Computed values

At the HSE06 level, P_i migration in alpha-alumina (path: the lowest for long-range travel, charge -1) (remark: not checked against measurements) shows a migration barrier of 1.19 eV. According to HSE06 on r2SCAN geometries, Cu diffusion via vacancies in hexagonal TaN (tantalum nitride) (No. 187) (on the Ta sublattice, in a pair with one Ta vacancy) (remark: not checked against measurements; a hybrid on so coarse a k-mesh is unreliable in a metal; activation energies built on it missed their lab check) has a migration barrier (within the (001) plane) of 3.00 eV. At the PBEsol level, Ca_i migration in monoclinic gallium oxide (path: the lowest for long-range travel along one line, charge +2) (remark: not checked against measurements) shows a migration barrier of 0.74 eV. At the r2SCAN level, diffusion of the Ni vacancy in bulk NiAl (remark: this method missed its lab check) shows a migration barrier of 2.79 eV. According to RPBE, Sc_ad on Si-terminated ScSi(110) (CrB prototype) (without reconstruction, thermodynamically most stable termination) (remark: the same calculation in r2SCAN missed its lab check on pure metals' adatoms; uses lower magnetic states in which it wasn't relaxed; this ideal face wouldn't be stable in equilibrium) has a migration barrier (along [001]) of 0.98 eV and a migration barrier (across [001]) of 1.33 eV. At the r2SCAN level, Si_i migration in w-aluminum nitride (path: the lowest for long-range travel within one plane, charge 0) (remark: not checked against measurements) shows a migration barrier of 0.66 eV. At the PBEsol level, diffusion of the O self-interstitial in bulk rock-salt MgO (q = -2) (remark: not checked against measurements; no finite-size charge correction) shows a migration barrier of 0.32 eV. According to PBEsol, diffusion of the Ti_Ir-V_Ir complex in fcc iridium (path: the lowest for long-range travel) has a migration barrier of 2.75 eV. At the PBEsol level, B_i migration in rocksalt titanium nitride (path: the lowest for long-range travel) (remark: not checked against measurements) shows a migration barrier of 1.25 eV. According to r2SCAN, Ni_i migration in tetragonal Ta4N3 (No. 139) (chemically ordered alloy) (remark: not checked against measurements; a lower path may be missing) has a migration barrier (within the (001) plane) of 4.04 eV, a upper bound on the migration barrier (in all three dimensions) of 4.30 eV and a solution energy at the highest saddle (against bulk Ni) of 6.47 eV. According to PBEsol on r2SCAN geometries, Al diffusion via vacancies in cubic Cu (copper) (No. 225) (on the Cu sublattice, in a pair with one Cu vacancy) (remark: not checked against measurements) has a migration barrier (in all three dimensions) of 0.79 eV, a top of the highest hop in which the guest moves (above the lowest guest-vacancy pair) of 0.60 eV and a solute-vacancy binding energy (positive if they attract) of 0.09 eV. At the r2SCAN level, Al_Li-V_Li pair in cubic LiAl (lithium aluminide) (No. 227) (remark: this method missed its lab check on diffusion in compounds) shows a migration barrier of 0.17 eV. At the optB86b-vdW on r2SCAN geometries level, W_i migration in tetragonal TiAlN2 (No. 141) (chemically ordered alloy) (remark: not checked against measurements) shows a migration barrier (along [100]) of 2.11 eV, a solution energy at the highest saddle (against bulk W) of 12.13 eV, an energy of the true interstitial above the lowest form, where it takes a host atom's site of 1.71 eV and a migration barrier as a true interstitial, never resting on a host atom's site of 1.28 eV. At the r2SCAN level, interstitial Al in CuAl (C2/m) (cell with β = 125°) (remark: this method missed its lab check on diffusion in compounds; its lowest form is Al on Cu's site plus Cu interstitial; the path runs obliquely to this direction) shows a migration barrier (along a) of 1.28 eV, an activation energy of diffusion, formation plus migration (along a, stoichiometric crystal at 300 °C) of 2.17 eV and a migration barrier counted from the lowest metastable state on its path (along a) of 0.63 eV. According to RPBE on r2SCAN geometries, Mg migration by the vacancy mechanism in WC (P-6m2) (on W's site, paired with a vacancy of W) (remark: not checked against measurements; activation energies built on it missed their lab check) has a migration barrier (within the (001) plane) of 3.37 eV, a upper bound on the migration barrier (in all three dimensions) of 3.89 eV and a top of the highest hop in which the guest moves (above the lowest guest-vacancy pair) of 1.15 eV. At the HSE06 level, Ar_i migration in β-silicon carbide (path: the lowest for long-range travel, charge 0) (remark: not checked against measurements) shows a migration barrier of 1.61 eV, a migration volume (positive if pressure raises the barrier) of 3.0 Å³, a slope of the migration barrier with tensile biaxial strain in the (001) plane (minimum over orientations) of -82 meV/%, a slope of the migration barrier with tensile biaxial strain in the (001) plane (maximum over orientations) of -31 meV/%, a slope of the migration barrier with tensile strain under uniaxial stress along [110] (minimum over orientations) of -173 meV/% and a slope of the migration barrier with tensile strain under uniaxial stress along [110] (maximum over orientations) of 86 meV/%. At the r2SCAN level, the Ti vacancy on Si/Ti-terminated FeB-type TiSi(001) (ideal cut, lowest-energy termination) (remark: this method missed its lab check on pure metals' adatoms; a lower path may exist; may include the magnetism of the slab's underside; uses lower magnetic states in which it wasn't relaxed; this ideal face wouldn't be stable in equilibrium) shows a migration barrier (across [010]) of 2.92 eV and an activation energy of diffusion, formation plus migration (across [010], stoichiometric crystal at 300 °C) of 3.79 eV. At the PBEsol level, diffusion of the Nb_Zr-V_Zr complex in m-zirconia (path: the lowest for long-range travel along one line, charge -3) (remark: not checked against measurements) shows a migration barrier of 3.02 eV. At the PBEsol on r2SCAN geometries level, Ag migration by the vacancy mechanism in Zr (P63/mmc) (on Zr's site, paired with a vacancy of Zr) (remark: not checked against measurements) shows a migration barrier (within the (001) plane) of 0.85 eV, a upper bound on the migration barrier (in all three dimensions) of 0.93 eV, a top of the highest hop in which the guest moves (above the lowest guest-vacancy pair) of 0.85 eV and a solute-vacancy binding energy (positive if they attract) of 0.08 eV. According to RPBE, the Al adatom on Al/Cu-terminated θ-CuAl2(101) (most stable rearrangement of the surface atoms found with 1×1 periodicity) (remark: the same calculation in r2SCAN missed its lab check on pure metals' adatoms; this form of the face wouldn't be stable in equilibrium; the path runs obliquely to this direction) has a migration barrier (along [-1-11]) of 0.57 eV, an activation energy of diffusion, formation plus migration (along [-1-11], stoichiometric crystal at 300 °C) of 1.10 eV, a migration barrier (across [-1-11]) of 0.60 eV and an activation energy of diffusion, formation plus migration (across [-1-11], stoichiometric crystal at 300 °C) of 1.12 eV. At the PBEsol level, Pd_Si-V_Si pair in orthorhombic PdSi (palladium monosilicide) (No. 62) (remark: the same calculation in r2SCAN missed its lab check on diffusion in compounds) shows a migration barrier (along b) of 0.66 eV, an activation energy of diffusion, formation plus migration (along b, stoichiometric crystal at 300 °C) of 3.40 eV and a migration barrier counted from the lowest metastable state on its path (along b) of 0.43 eV. At the r2SCAN level, Zn diffusion via vacancies in orthorhombic TiSi2 (titanium disilicide) (No. 70) (substituting for Si, as a complex with a vacant Si site, axes ordered a < b < c) (remark: not checked against measurements; activation energies built on it missed their lab check) shows a migration barrier (within the (001) plane) of 0.86 eV, a upper bound on the migration barrier (in all three dimensions) of 0.91 eV and a top of the highest hop in which the guest moves (above the lowest guest-vacancy pair) of 0.82 eV. At the DD-r2SCAN level, Ge migration by the vacancy mechanism in diamond cubic Si (Fd-3m) (path: the lowest for long-range travel, on Si's site, paired with a vacancy of Si, charge 0) shows a migration barrier of 0.55 eV. According to optB86b-vdW on r2SCAN geometries, Al diffusion via vacancies in trigonal Ta2N (ditantalum nitride) (No. 162) (on the Ta sublattice, in a pair with one Ta vacancy) (remark: not checked against measurements; activation energies built on it missed their lab check) has a migration barrier (within the (001) plane) of 3.44 eV, a upper bound on the migration barrier (in all three dimensions) of 3.76 eV and a top of the highest hop in which the guest moves (above the lowest guest-vacancy pair) of 0.81 eV.